At the RPBE//rev-vdW-DF2 level, an adlayer of MoCp on Si-terminated tetragonal MoSi2(112) (lateral cell area: 1.24 nm²) (remark: not checked against measurements; a forced packing, past saturation) shows an adsorbate formation energy averaged over the layer, 4.8 nm⁻², with chemical potentials set by Mo(s), CH$_{4}$(g) and H$_{2}$(g) of 6.46 eV.
At the DD-PBE0 on HSE06 geometries level, the O-vacancy pair (ON–VGa) in hexagonal GaN (charge -1, spin 1/2, about C1 symmetry, nucleus: Ga with 4 N at 1.92 to 1.95 Å, 1.93 Å from the atom with the most spin) shows a ⁶⁹Ga quadrupolar coupling constant C$_{Q}$ of -10.3 MHz and a Voronoi spin population of the atom of -0.002 electrons.
According to r2SCAN-D4/SMD//B3LYP-D4 with 12 explicit outer waters, the aqueous equilibrium [PtCl2(OH)4]²⁻ + Cl⁻ + H⁺ ⇌ [PtCl3(OH)3]²⁻ + H2O (remark: not checked against measurements, and ωB97M-V/SMD's mean absolute error on binding constants is 1.8 log units) has a logarithm of the equilibrium constant (log_10 K) at 25 °C of 4.1.
According to rev-vdW-DF2, monomeric trimethylaluminum on bare Cu(111) (coverage 1.14 × 10¹⁴ cm⁻², molecular state) (remark: the same calculation in r2SCAN+rVV10 missed its lab check; counts from the monomer, though the vapour can be largely dimers) has an E$_{ad}$ (negative values indicate attraction to the surface) of -0.78 eV.
According to r2SCAN on r2SCAN+rVV10 geometries, a Cl atom (bonded to Al of the surface) of the adsorbed product of the step MoO2Cl2 → MoO2Cl* + Cl* on bare AlN(10-10) (coverage 1.08 per nm²) (remark: the product may have lower forms) has a ground-state QTAIM charge of Cl of -0.80 e, a Bader charge of Cl with the core hole (hole charge included) of -0.02 e and a Bader electron gain ΔN of the adsorbate in response to core ionization (overestimates the transferred charge) of 0.16.
At the DFT-r2SCAN level, t-HfO$_{2}$ (space group P42/nmc) with uncompensated vacancies on 1.56% of the O sublattice (epitaxially constrained to the polar phase's 0% biaxially strained (001) plane, in its own most stable orientation, Hf$_{32}$O$_{63}$ cell) (remark: not checked against measurements) shows a shortest cell edge in the pseudocubic setting of 5.029 Å, a length of the middle pseudocubic axis of 5.056 Å and a long-axis lattice parameter of the pseudocubic cell of 5.244 Å.
At the r2SCAN ΔSCF on HSE06 geometries level, an Al atom (bonded to 4 O at 1.70 to 1.79 Å; 5.5 Å into the amorphous Al2O3 from the interface) in a stack of Al$_{2}$O$_{3}$ on InGaZn$_{4}$O$_{7}$ (both amorphous) (remark: atoms' shifts narrowly missed their lab check; one small model of the interface; the frozen core made Al's shifts 12% off in test molecules) shows an aluminum 2p binding energy minus its average over the interior of the amorphous Al$_{2}$O$_{3}$ layer of -0.41 eV.
At the rev-vdW-DF2 level, AlHF adsorbate on RuAl(100), Al-terminated (remark: this method missed its lab check) shows a formation energy referenced to solid aluminum and HF gas of -2.10 eV.
According to r2SCAN-D4//PBE0-D3(BJ), the gas-phase reaction HfI(OMe)3 → HfI(OMe)2 + OMe (remark: not checked against measurements) has a bond dissociation enthalpy (BDE) at 298 K of 472.1 kJ mol⁻¹.
At the transition-state theory on rev-vdW-DF2//r2SCAN+rVV10 level, (cyclopentadienyl)tris(dimethylamido)hafnium adsorbed on a full inhibitor layer of bis(dimethylamino)dimethylsilane (bound by SiMe2(NMe2)2 + H* → SiC4H12N* + C2H7N; 1.7 per nm²), less one molecule per cell, on non-crystalline HfO$_{2}$ with 6.7 surface OH groups per square nanometer (slab cell with a surface area of 1.19 nm²) (remark: not checked against measurements; one patch of a glass that a learned potential made; with estimated vibrations) shows an Arrhenius E$_{des}$ for intact molecular desorption at 250 °C of 1.14 eV, a decadic logarithm of the molecular desorption rate constant in s⁻¹ at 150 °C of 5.5, a decadic logarithm of the molecular desorption rate constant in s⁻¹ at 250 °C of 8.2 and a decadic logarithm of the molecular desorption rate constant in s⁻¹ at 350 °C of 9.9.
At the PBEsol on HSE06 geometries level, a Sb-vacancy complex (SbSi–VSi) in diamond cubic Si (q = -2, S = 1/2, approximately D$_{3d}$ symmetry) (remark: probably depends on the cell's size; sensitive to the k-mesh) shows a N↑ − N↓ summed over all Sb atoms of 0.06 electrons and a N↑ − N↓ summed over all Si atoms of 0.94 electrons.
At the ωB97X-D3(BJ) level, gaseous MoF3⁻ (quintet, anion of: molybdenum trifluoride) (remark: a ground state's spin is unsure) shows an energy of zero-point vibrations of 0.121 eV.
At the PBE0-D3(BJ)//ωB97X-D3(BJ) level, the gas-phase dissociative electron attachment e⁻ + ZnCl(OtBu) → Zn(OtBu) + Cl⁻ (remark: not checked against measurements) shows a thermochemical threshold at 0 K of 0.92 eV.
At the r2SCAN+rVV10 level, monoclinic (P21/c) HfO2 with V on 6.25% of the cation sites and N on 3.12% of the anion sites (stress-free, one quasi-random Hf30V2O62N2 cell) shows an effective coordination of N atoms of 1.0 and a mean bond length at N sites of 1.618 Å.
According to binary-encounter-Bethe (BEB) theory on Hartree-Fock orbitals with an ωB97M-V threshold, gaseous SiS2 (name: silicon disulfide) (remark: not checked against measurements) has a total cross section for ionization by electron impact at 12 eV of 0.558 Å², a total cross section for ionization by electron impact at 15 eV of 2.32 Å², a total cross section for ionization by electron impact at 20 eV of 5.00 Å², a total cross section for ionization by electron impact at 30 eV of 8.06 Å², a total cross section for ionization by electron impact at 50 eV of 10.0 Å² and a total cross section for ionization by electron impact at 70 eV of 10.0 Å².
According to DD-PBE0 on HSE06 geometries, the N-vacancy pair (NO–VMg) in periclase (MgO) (charge -2, spin 1/2, about C4v symmetry, nucleus: Mg with 5 O at 2.07 to 2.11 Å and 1 N at 2.10 Å, 2.1 Å from the atom with the most spin) has a ²⁵Mg nuclear quadrupole coupling constant of 1.18 MHz and a Voronoi spin population of the atom of 0.058 electrons.
According to rev-vdW-DF2, the reaction Al(acac)I2* → Al(acac)I* + I* on Al/Rh-terminated RhAl(110) (acac: acetylacetonate) (remark: the barrier may be too low, as DFT didn't follow the whole path) has an Al-I bond length in the transition state (breaking bond) of 4.32 Å, a modulus of the imaginary harmonic frequency of the transition structure on a rigid slab of 25 1/cm, a q$_{Bader}$(ads) at the TS of 0.45 e and a ZPVE correction to the forward barrier height of -0.01 eV.
According to DFT-r2SCAN, an O atom (bonded to 2 In, 1 Ga and 1 Zn; 3.24 Å from the defect) at an O vacancy (charge +2; the missing O was bonded to 2 In and 1 Ga; nearest metals In at 2.2 Å, Ga at 2.5 Å, Zn at 3.2 Å, Zn at 3.3 Å and In at 3.3 Å) in a-InGaZnO (In:Ga:Zn = 5:1:6) (remark: such values missed their lab check; a learned potential made the glass; includes a lasting rearrangement of the glass) has a NQCC C_Q for ¹⁷O of 3.95 MHz and an electric field gradient asymmetry parameter of 0.63.
At the a collision-limit estimate on CCSD(T)//PBE0-D3(BJ) level, the gas-phase reaction Si(CH2Ph)(NMe2)3 → Si(NMe2)3 + CH2Ph (remark: not checked against measurements) shows a log10(k∞,max/s⁻¹) at 200 °C of -16.4, a log10(k∞,max/s⁻¹) at 300 °C of -9.9 and a log10(k∞,max/s⁻¹) at 400 °C of -5.3.
According to ωB97M-V//ωB97X-D3(BJ), the gas-phase dissociative electron attachment e⁻ + ZnMe(NC4H8) → ZnMe + NC4H8⁻ (ligand: pyrrolidino) (remark: not checked against measurements) has a thermochemical threshold at 0 K of 2.42 eV.
At the transition-state theory on ωB97M(2)//PBE0-D3(BJ) level, the gas-phase reaction InH3 + H2O → InH2(OH) + H2 (remark: not checked against measurements; the barrier from the reactants' complex may be much higher) shows a log10 of the effective first-order rate constant in s⁻¹ for 100 Pa of coreactant at 200 °C of -2.0, a log10 of the effective first-order rate constant in s⁻¹ for 100 Pa of coreactant at 300 °C of -1.0 and a log10 of the effective first-order rate constant in s⁻¹ for 100 Pa of coreactant at 400 °C of -0.3.
According to HSE06-D3(BJ)//r2SCAN+rVV10, the reaction AsH3(g) → AsH2* + H* (dissociative adsorption) at the two atoms of one dimer (bare Ge and bare Ge) on clean Si(001)-2x1 (lateral cell area of 2.36 nm²) (remark: r2SCAN+rVV10 missed its lab check on barriers; the adsorbed state is at another site) has an activation barrier relative to the adsorbed state of 0.93 eV.
According to DFT-r2SCAN, Ag incorporated on the Al sublattice (AgAl) in alpha-Al$_{2}$O$_{3}$ (R$\bar{3}$c, no. 167) (charge state -2) (remark: such values missed their lab check, which had only other elements) has an initial-state Al 2p core-level binding-energy shift relative to the perfect crystal, averaged over 3 atoms 2.9 Å from the defect center of -0.92 eV, an Al 2p binding energy shift from the defect-free crystal in the initial-state approximation, for one atom 3.0 Å from the defect centre (lower value of 2 site types at this distance) of -1.20 eV and an initial-state ΔE$_{B}$(Al 2p) w.r.t. perfect crystal (avg. of 2 atoms at r = 3.0 Å from defect center, higher-valued of 2 site types at this r) of -0.81 eV.
According to RPBE at r2SCAN's lattice, the C-Si pair (CO–SiZr) in monoclinic ZrO$_{2}$ (charge +4, at a 3-fold site of O, C1 symmetry, local vibrational mode: the 2nd highest of 3, mainly a stretch of O-C) (remark: its lab check passed, but had no case like this) has a harmonic wavenumber of 1333 1/cm.